DFT results

HCHO on PF3/Mo(110) at a precoverage of 3.6 PF3/nm², 1.12 nm² of surface per periodic cell / RPBE//rev-vdW-DF2 (remark: the same calculation in rev-vdW-DF2 missed its lab check on clean surfaces) / E_ad (negative = bound): -1.59 eV / adsorption energy relative to that on the clean surface (positive = destabilized): -0.02 eV
CF3CHO adsorbed on Ir(100) / optB88-vdW//rev-vdW-DF2 (remark: the same calculation in rev-vdW-DF2 missed its lab check) / E_ad (negative = bound): -1.38 eV / formation energy referenced to gas-phase H2O, CH4, HF and H2: 3.30 eV
N2 on Ru(0001) + 3.1 Me-amd/nm² precoverage, 1.59 nm² cell, Me-amd: N,N'-dimethylacetamidinate / optB88-vdW//rev-vdW-DF2 (remark: the same calculation in rev-vdW-DF2 missed its lab check on clean surfaces) / E_ad (negative = bound): -0.77 eV
Rh(MeCp)(chd) adsorbed on Rh(211) precovered with 11.2 H per nm², 1.78 nm² cell, chd: 1,3-cyclohexadiene / rev-vdW-DF2 (remark: this method missed its lab check on clean surfaces; an adsorbate's ring lies on the surface, and has nearly left its metal) / E_ad (negative = bound): -2.36 eV / adsorption energy relative to that on the clean surface (positive = destabilized): 0.79 eV
CHF3 on Si(111) whose top Si atoms each carry one Cl, adsorbed as the whole molecule, 0.87 per square nanometre / rev-vdW-DF2//r²SCAN+rVV10 (remark: not checked against measurements) / energy of adsorption, negative when adsorption is favorable: -0.13 eV
RuO4 adsorbed on aminated monoclinic HfO2(001), with 3.8 bridging NH2 and 3.8 bridging OH per nm², coverage 0.95 per nm², intact / r²SCAN+rVV10 (remark: not checked against measurements; the surface is metastable, as it has a lower form) / energy of adsorption, negative when adsorption is favorable: -0.78 eV
SiMe4 adsorbed on amorphous Al2O3 with 7.2 F per nm², adsorbed as the whole molecule, 0.90 per square nanometre / rev-vdW-DF2//r²SCAN+rVV10 (remark: not checked against measurements; one small patch, and a learned potential made the glass; the surface is metastable, as it has a lower form) / energy of adsorption, negative when adsorption is favorable: -0.51 eV